DFT results

## CH3CH(CH3)CH3 on Ru(10-15)
rev-vdW-DF2 results
zero-point energy change on adsorption: -0.03 eV
net Bader charge on the adsorbate: 0.03 e
work function change on adsorption (one adsorbate per 1.35 nm²): -0.68 eV
highest harmonic wavenumber of the adsorbate: 3011 cm-1

## cyclic CH(CH2CH3)CH2CH2CH2CH2CH2 adsorbed on the Mo(111) surface
rev-vdW-DF2 results
zero-point energy change on adsorption: -0.05 eV
net Bader charge on the adsorbate: -0.13 e
work function change on adsorption (one adsorbate per 1.2 nm²): -0.56 eV
highest harmonic wavenumber of the adsorbate: 3006 cm-1